With r2SCAN meta-GGA, we obtain for orthorhombic AgGa5Y6 (#65) a real part of the dielectric function at 633 nm of -1.5 and an imaginary part of the dielectric constant at a wavelength of 633 nm of 26.

With r²SCAN+rVV10, we obtain for monoclinic AcPu2Rb3S6 (#12) a magnetisation μ_0M of 0.33 T.

With r2SCAN meta-GGA, we obtain for cubic ordered Sr0.5Ca0.5Zn (#225) a ħω_p of 5.19 eV, an RMS Fermi velocity of 6.38 ×10⁵ m/s and a bulk resistivity × electron mean free path of 12.6 ×10⁻¹⁶ Ω m².

Calculations on monoclinic Cl3CsLiTl (#11) with r²SCAN+rVV10 yield a conduction-band density-of-states effective mass of 1.1 m₀, an effective density of states at the conduction band edge at room temperature of 3.1e+19 cm⁻³, a splitting between the lowest and second-lowest conduction bands of 0.76 eV, a hole effective mass m_h* of 6.8 m₀, an effective hole mass for density of states calculations of 8.5 m₀ and an effective density of states in the valence band at room temperature of 6.2e+20 cm⁻³.